Simulation summary

formula	symmetry	functional	remark	mixing enthalpy with respect to Fm-3m ZrC and Fm-3m TaC [meV per atom]
Zr3TaC4	Pm-3m	PBE	doubtful	-17.17